DFT results

| Crystal | Symmetry | Method | Bulk modulus K [GPa] |
|---|---|---|---|
| SnMgS₃ | R3̄, no. 148 | rVV10 | 66 |
| YCu4Zn2 | I4/mmm | DFT-HSE06 | 96 |
| La3ZnIn2 | P4/mmm | PET-MAD-S 1.6 (machine-learned potential) | 41 |
| WNbFe | Imma | DFT-PBEsol | 222 |
| ZnNiHfMg | F4̄3m, no. 216 | DFT (LDA) | 128 |
| Al₃CuTi | I4mm, no. 107 | DFT-PBEsol | 113 |
| Pd₂NiTi₃Ge₃ | Amm2, no. 38 | DFT-HSE06 | 169 |
| Pt₂TiMgSr | I4̄m2, no. 119 | PET-OMat-S (machine-learned potential) | 84 |
| Pb₃SnTe₄ | Pm3̄m, no. 221 | DFT-PBEsol | 46 |
| InAuBaGe₂ | I4mm, no. 107 | DFT-PBEsol | 66 |
| Ga₄AlAsBi₄ | R3m, no. 160 | DFT-PBEsol | 45 |
| InAu₂Ag | P4/mmm, no. 123 | DFT-r2SCAN | 113 |
| Zn₆HgCdSe₈ | P3m1, no. 156 | PET-MAD-S 1.6 (machine-learned potential) | 56 |
| Co₂ZrP₂ | P3̄m1, no. 164 | DFT-PBEsol | 192 |
| Rh₃ScB₂ | P6/mmm, no. 191 | DFT-HSE06 | 242 |
| Au₃Ir | I4/mmm, no. 139 | PET-MAD-S 1.6 (machine-learned potential) | 180 |
| AlGaPbO₄ | P4/nbm, no. 125 | B3LYP | 67 |
| Li₂KAs | R3̄m, no. 166 | PET-OMAD-S+D3(BJ) (machine-learned potential) | 23 |
| Sn₂Pd₃Ca₂ | R3m, no. 160 | PET-OMAD-S (machine-learned potential) | 76 |
| Na2RbRhCl6 | R3 | DFT-PBEsol | 14 |
| Hg₃SSe₂ | I4̄m2, no. 119 | DFT (LDA) | 60 |
| Ge₄TeSe₇ | P3m1, no. 156 | MACE-MPA-0 (machine-learned potential) | 23 |
| Sr₄AsBiO | I4mm, no. 107 | MACE-MPA-0+D3(BJ) (machine-learned potential) | 44 |
| In₅CuBa | P4/mmm, no. 123 | MACE-MPA-0 (machine-learned potential) | 37 |
| MgSrPO₄F | C2/c, no. 15 | PBEsol0 | 101 |
| PtPdNi4 | F-43m | MACE-MPA-0 (machine-learned potential) | 201 |
| GaCuLaSc | F4̄3m, no. 216 | DFT-PBEsol | 71 |
| AlGaIn₂Sb₄ | Pm, no. 6 | PET-OMat-S (machine-learned potential) | 41 |
| RuCa₄ | Pm3̄m, no. 221 | DFT-HSE06 | 29 |
| V₂TiCN₂ | P3m1, no. 156 | PET-OMat-S (machine-learned potential) | 297 |
| Al₃PdZr₂ | R3̄m, no. 166 | PET-OMat-S (machine-learned potential) | 120 |
| Zr₄CO | P2/m, no. 10 | DFT-PBEsol | 146 |